PET-OMat-S+D3(BJ) (machine-learned potential) gives C20H13Br2N (P-1, #2) a cell volume per atom of 11.7 A^3/atom.

HSEsol gives Bi2 Se6 Sr3 (R-3m, #166) a calculated band-gap energy of 1.25 eV.

OFR2 gives SrNiSe3 (P63mc) an E_form of -0.87 eV atom⁻¹.

PBEsol+SOC gives ordered Hf0.5Zr0.5IrCoIn (P-4m2, #115) (under biaxial strain of -1.6% in the (001) plane) a total magnetic moment per atom of 0.23 μB/atom.